Computed values

| Compound | Space group | System | Method | Remark | Result |
|---|---|---|---|---|---|
| ScCu2Si2 (scandium copper silicide) | I4/mmm | orientation-averaged, single crystal, diffuse surface scattering (p = 0) | RPBE + a Boltzmann size-effect model | not checked against measurements; its bulk resistivity comes from a calculation that missed its lab check | resistivity of a 5 nm wide square wire at 295 K 47.1 μΩ-cm; resistivity of a 10 nm wide square wire at 295 K 29.0 μΩ-cm; resistivity of a 20 nm wide square wire at 295 K 19.7 μΩ-cm; resistivity of a 50 nm wide square wire at 295 K 14.2 μΩ-cm |
| intermetallic MoPt2 | Immm | (110) single crystal, transport along [1-11], fully diffuse surface scattering (p = 0) | PBEsol + a Boltzmann size-effect model | not checked against measurements; its bulk resistivity comes from a calculation that missed its lab check; the lattice has imaginary phonons at 295 K in one or more functionals | resistivity of a 5 nm wide square wire at 295 K 52.7 μΩ-cm; resistivity of a 10 nm wide square wire at 295 K 37.2 μΩ-cm; resistivity of a 20 nm wide square wire at 295 K 29.5 μΩ-cm |
| intermetallic Ca2MgPd2 | Immm | monocrystalline with (011) top facet, current flow in the plane of that facet and normal to [100], zero surface specularity | r2SCAN + a Boltzmann size-effect model | not checked against measurements; its bulk resistivity comes from a calculation that missed its lab check | resistivity of a 5 nm wide square wire at 295 K 39.4 μΩ-cm; resistivity of a 10 nm wide square wire at 295 K 23.8 μΩ-cm; resistivity of a 20 nm wide square wire at 295 K 15.9 μΩ-cm |
| Re2C (rhenium carbide) | P63/mmc | monocrystalline with (10-10) top facet, current flow in the plane of that facet and normal to [-12-10], zero surface specularity | r2SCAN + a Boltzmann size-effect model | not checked against measurements; its bulk resistivity comes from a calculation that missed its lab check | resistivity of a 5 nm wide square wire at 295 K 9.65 μΩ-cm; resistivity of a 10 nm wide square wire at 295 K 7.09 μΩ-cm; resistivity of a 20 nm wide square wire at 295 K 5.72 μΩ-cm |
| intermetallic Al6Re | Cmcm | monocrystalline with (001) top facet, current flow in the plane of that facet and normal to [110], zero surface specularity | r2SCAN + a Boltzmann size-effect model | not checked against measurements; its bulk resistivity comes from a calculation that missed its lab check | resistivity of a 5 nm wide square wire at 295 K 139 μΩ-cm; resistivity of a 10 nm wide square wire at 295 K 97.3 μΩ-cm; resistivity of a 20 nm wide square wire at 295 K 77.0 μΩ-cm |
| ZrIr | Cmcm | (001) top surface, current along [100], single crystal with fully diffuse surfaces | r2SCAN + a Boltzmann size-effect model | not checked against measurements; its bulk resistivity comes from a calculation that missed its lab check | resistivity of a 5 nm wide square wire at 295 K 14.3 μΩ-cm; resistivity of a 10 nm wide square wire at 295 K 11.1 μΩ-cm; resistivity of a 20 nm wide square wire at 295 K 9.32 μΩ-cm |
| NiAs-type nickel monoantimonide | - | (10-10) single crystal, transport along [-12-10], fully diffuse surface scattering (p = 0) | r2SCAN + a Boltzmann size-effect model | not checked against measurements; its bulk resistivity comes from a calculation that missed its lab check | resistivity of a 5 nm wide square wire at 295 K 30.9 μΩ-cm; resistivity of a 10 nm wide square wire at 295 K 19.1 μΩ-cm; resistivity of a 20 nm wide square wire at 295 K 13.2 μΩ-cm |
| Ta2Be | I4/mcm | (100) top surface, current along [001], single crystal with fully diffuse surfaces | r2SCAN + a Boltzmann size-effect model | not checked against measurements; its bulk resistivity comes from a calculation that missed its lab check | resistivity of a 5 nm wide square wire at 295 K 35.3 μΩ-cm; resistivity of a 10 nm wide square wire at 295 K 28.9 μΩ-cm; resistivity of a 20 nm wide square wire at 295 K 25.7 μΩ-cm |
| rock-salt yttrium monosulphide | Fm-3m | monocrystalline with (110) top facet, current flow in the plane of that facet and normal to [1-10], zero surface specularity | r2SCAN + a Boltzmann size-effect model | not checked against measurements; its bulk resistivity comes from a calculation that missed its lab check | resistivity of a 5 nm wide square wire at 295 K 38.1 μΩ-cm; resistivity of a 10 nm wide square wire at 295 K 30.7 μΩ-cm; resistivity of a 20 nm wide square wire at 295 K 27.0 μΩ-cm |
| Heusler LiIrGa2 | - | monocrystalline with (111) top facet, current flow in the plane of that facet and normal to [10-1], zero surface specularity | r2SCAN + a Boltzmann size-effect model | not checked against measurements; its bulk resistivity comes from a calculation that missed its lab check | resistivity of a 5 nm wide square wire at 295 K 33.5 μΩ-cm; resistivity of a 10 nm wide square wire at 295 K 25.2 μΩ-cm; resistivity of a 20 nm wide square wire at 295 K 21.2 μΩ-cm |
| PdBi | P63/mmc | averaged over orientations, single crystal with fully diffuse surfaces | PBEsol + a Boltzmann size-effect model | not checked against measurements; its bulk resistivity comes from a calculation that missed its lab check | resistivity of a 5 nm wide square wire at 295 K 31.0 μΩ-cm; resistivity of a 10 nm wide square wire at 295 K 21.0 μΩ-cm; resistivity of a 20 nm wide square wire at 295 K 15.9 μΩ-cm; resistivity of a 50 nm wide square wire at 295 K 12.9 μΩ-cm |
| intermetallic PdAl2 | Fm-3m | orientation-averaged, single crystal, diffuse surface scattering (p = 0) | RPBE + a Boltzmann size-effect model | not checked against measurements; its bulk resistivity comes from a calculation that missed its lab check | resistivity of a 5 nm wide square wire at 295 K 22.4 μΩ-cm; resistivity of a 10 nm wide square wire at 295 K 14.5 μΩ-cm; resistivity of a 20 nm wide square wire at 295 K 10.5 μΩ-cm; resistivity of a 50 nm wide square wire at 295 K 8.13 μΩ-cm |
| B19 MoIr | Pmma | orientation-averaged, single crystal, diffuse surface scattering (p = 0) | r2SCAN + a Boltzmann size-effect model | not checked against measurements; its bulk resistivity comes from a calculation that missed its lab check; the phonons aren't converged | resistivity of a 5 nm wide square wire at 295 K 25.8 μΩ-cm; resistivity of a 10 nm wide square wire at 295 K 18.4 μΩ-cm; resistivity of a 20 nm wide square wire at 295 K 14.7 μΩ-cm; resistivity of a 50 nm wide square wire at 295 K 12.6 μΩ-cm |
| intermetallic Au2Be | I4/mmm | monocrystalline with (111) top facet, current flow in the plane of that facet and normal to [1-10], zero surface specularity | r2SCAN + a Boltzmann size-effect model | not checked against measurements; its bulk resistivity comes from a calculation that missed its lab check | resistivity of a 5 nm wide square wire at 295 K 23.0 μΩ-cm; resistivity of a 10 nm wide square wire at 295 K 15.5 μΩ-cm; resistivity of a 20 nm wide square wire at 295 K 11.7 μΩ-cm |
| ordered Mg0.5Zn0.5Ag | Fm-3m | monocrystalline with (001) top facet, current flow in the plane of that facet and normal to [110], zero surface specularity | r2SCAN + a Boltzmann size-effect model | not checked against measurements; its bulk resistivity comes from a calculation that missed its lab check | resistivity of a 5 nm wide square wire at 295 K 24.0 μΩ-cm; resistivity of a 10 nm wide square wire at 295 K 14.2 μΩ-cm; resistivity of a 20 nm wide square wire at 295 K 9.22 μΩ-cm |
| anti-NiAs-type rhodium monoboride | - | orientation-averaged, single crystal, diffuse surface scattering (p = 0) | PBEsol + a Boltzmann size-effect model | not checked against measurements; its bulk resistivity comes from a calculation that missed its lab check | resistivity of a 5 nm wide square wire at 295 K 45.0 μΩ-cm; resistivity of a 10 nm wide square wire at 295 K 26.4 μΩ-cm; resistivity of a 20 nm wide square wire at 295 K 16.9 μΩ-cm; resistivity of a 50 nm wide square wire at 295 K 11.1 μΩ-cm |
| MnP-type nickel monosilicide | Pnma | (101) single crystal, transport along [010], fully diffuse surface scattering (p = 0) | r2SCAN + a Boltzmann size-effect model | not checked against measurements; its bulk resistivity comes from a calculation that missed its lab check | resistivity of a 5 nm wide square wire at 295 K 34.0 μΩ-cm; resistivity of a 10 nm wide square wire at 295 K 21.8 μΩ-cm; resistivity of a 20 nm wide square wire at 295 K 15.4 μΩ-cm |
| L12 ScPd3 | Pm-3m | monocrystalline with (110) top facet, current flow in the plane of that facet and normal to [001], zero surface specularity | r2SCAN + a Boltzmann size-effect model | not checked against measurements; its bulk resistivity comes from a calculation that missed its lab check | resistivity of a 5 nm wide square wire at 295 K 41.8 μΩ-cm; resistivity of a 10 nm wide square wire at 295 K 27.1 μΩ-cm; resistivity of a 20 nm wide square wire at 295 K 19.3 μΩ-cm |
| ordered PtCd0.5Zn0.5 | P4/mmm | (101) single crystal, transport along [010], fully diffuse surface scattering (p = 0) | r2SCAN + a Boltzmann size-effect model | not checked against measurements; its bulk resistivity comes from a calculation that missed its lab check | resistivity of a 5 nm wide square wire at 295 K 36.3 μΩ-cm; resistivity of a 10 nm wide square wire at 295 K 20.3 μΩ-cm; resistivity of a 20 nm wide square wire at 295 K 12.1 μΩ-cm |
| CrB-type vanadium monoboride | Cmcm | (101) single crystal, transport along [10-1], fully diffuse surface scattering (p = 0) | r2SCAN + a Boltzmann size-effect model | not checked against measurements; its bulk resistivity comes from a calculation that missed its lab check | resistivity of a 5 nm wide square wire at 295 K 40.4 μΩ-cm; resistivity of a 10 nm wide square wire at 295 K 25.8 μΩ-cm; resistivity of a 20 nm wide square wire at 295 K 18.3 μΩ-cm |
| CaF2-type cobalt disilicide | - | monocrystalline with (001) top facet, current flow in the plane of that facet and normal to [110], zero surface specularity | r2SCAN + a Boltzmann size-effect model | not checked against measurements; its bulk resistivity comes from a calculation that missed its lab check | resistivity of a 5 nm wide square wire at 295 K 28.4 μΩ-cm; resistivity of a 10 nm wide square wire at 295 K 18.2 μΩ-cm; resistivity of a 20 nm wide square wire at 295 K 13.2 μΩ-cm |
| intermetallic Pd3In | Pm-3m | (001) single crystal, transport along [100], fully diffuse surface scattering (p = 0) | r2SCAN + a Boltzmann size-effect model | not checked against measurements; its bulk resistivity comes from a calculation that missed its lab check | resistivity of a 5 nm wide square wire at 295 K 32.2 μΩ-cm; resistivity of a 10 nm wide square wire at 295 K 21.4 μΩ-cm; resistivity of a 20 nm wide square wire at 295 K 15.7 μΩ-cm |
| B20 PdAl | - | (001) single crystal, transport along [100], fully diffuse surface scattering (p = 0) | r2SCAN + a Boltzmann size-effect model | not checked against measurements; its bulk resistivity comes from a calculation that missed its lab check; leaves out conduction by topological surface states | resistivity of a 5 nm wide square wire at 295 K 47.4 μΩ-cm; resistivity of a 10 nm wide square wire at 295 K 31.5 μΩ-cm; resistivity of a 20 nm wide square wire at 295 K 22.7 μΩ-cm |
| intermetallic LiIrIn2 | Fm-3m | monocrystalline with (001) top facet, current flow in the plane of that facet and normal to [110], zero surface specularity | r2SCAN + a Boltzmann size-effect model | not checked against measurements; its bulk resistivity comes from a calculation that missed its lab check | resistivity of a 5 nm wide square wire at 295 K 28.5 μΩ-cm; resistivity of a 10 nm wide square wire at 295 K 18.5 μΩ-cm; resistivity of a 20 nm wide square wire at 295 K 13.5 μΩ-cm |
| L10 PdZn | - | (110) single crystal, transport along [001], fully diffuse surface scattering (p = 0) | r2SCAN + a Boltzmann size-effect model | not checked against measurements; its bulk resistivity comes from a calculation that missed its lab check | resistivity of a 5 nm wide square wire at 295 K 17.2 μΩ-cm; resistivity of a 10 nm wide square wire at 295 K 10.1 μΩ-cm; resistivity of a 20 nm wide square wire at 295 K 6.37 μΩ-cm |
| intermetallic Mg2Cu | Fddd | averaged over crystal orientations, single-crystalline, specularity p = 0, a shortest and c longest axis | r2SCAN + a Boltzmann size-effect model | not checked against measurements; its bulk resistivity comes from a calculation that missed its lab check | resistivity of a 5 nm wide square wire at 295 K 34.7 μΩ-cm; resistivity of a 10 nm wide square wire at 295 K 20.7 μΩ-cm; resistivity of a 20 nm wide square wire at 295 K 13.5 μΩ-cm; resistivity of a 50 nm wide square wire at 295 K 9.12 μΩ-cm |
| intermetallic Au2InGa2 | P63/mmc | orientation-averaged, single crystal, diffuse surface scattering (p = 0) | PBEsol + a Boltzmann size-effect model | not checked against measurements; its bulk resistivity comes from a calculation that missed its lab check | resistivity of a 5 nm wide square wire at 295 K 40.6 μΩ-cm; resistivity of a 10 nm wide square wire at 295 K 27.2 μΩ-cm; resistivity of a 20 nm wide square wire at 295 K 20.4 μΩ-cm; resistivity of a 50 nm wide square wire at 295 K 16.4 μΩ-cm |
| B19 MoRh | Pmma | (100) top surface, current along [010], single crystal with fully diffuse surfaces | PBEsol + a Boltzmann size-effect model | not checked against measurements; its bulk resistivity comes from a calculation that missed its lab check; the lattice has imaginary phonons at 295 K in one or more functionals | resistivity of a 5 nm wide square wire at 295 K 16.4 μΩ-cm; resistivity of a 10 nm wide square wire at 295 K 13.3 μΩ-cm; resistivity of a 20 nm wide square wire at 295 K 11.4 μΩ-cm |
| CaCu2Ge2 (calcium copper germanide) | I4/mmm | (001) single crystal, transport along [100], fully diffuse surface scattering (p = 0) | r2SCAN + a Boltzmann size-effect model | not checked against measurements; its bulk resistivity comes from a calculation that missed its lab check | resistivity of a 5 nm wide square wire at 295 K 43.1 μΩ-cm; resistivity of a 10 nm wide square wire at 295 K 27.0 μΩ-cm; resistivity of a 20 nm wide square wire at 295 K 19.0 μΩ-cm |
| Pt2CuIn | P4/mmm | (110) top surface, current in that plane and perpendicular to [001], single crystal with fully diffuse surfaces | r2SCAN + a Boltzmann size-effect model | not checked against measurements; its bulk resistivity comes from a calculation that missed its lab check | resistivity of a 5 nm wide square wire at 295 K 45.3 μΩ-cm; resistivity of a 10 nm wide square wire at 295 K 27.6 μΩ-cm; resistivity of a 20 nm wide square wire at 295 K 18.3 μΩ-cm |
| L12 NbRu3 | - | orientation-averaged, single crystal, diffuse surface scattering (p = 0) | r2SCAN + a Boltzmann size-effect model | not checked against measurements; its bulk resistivity comes from a calculation that missed its lab check | resistivity of a 5 nm wide square wire at 295 K 23.1 μΩ-cm; resistivity of a 10 nm wide square wire at 295 K 17.9 μΩ-cm; resistivity of a 20 nm wide square wire at 295 K 15.3 μΩ-cm; resistivity of a 50 nm wide square wire at 295 K 13.8 μΩ-cm |
| B27-titanium monoboride | - | (100) single crystal, transport along [010], fully diffuse surface scattering (p = 0) | r2SCAN + a Boltzmann size-effect model | not checked against measurements; its bulk resistivity comes from a calculation that missed its lab check | resistivity of a 5 nm wide square wire at 295 K 17.5 μΩ-cm; resistivity of a 10 nm wide square wire at 295 K 13.4 μΩ-cm; resistivity of a 20 nm wide square wire at 295 K 11.3 μΩ-cm |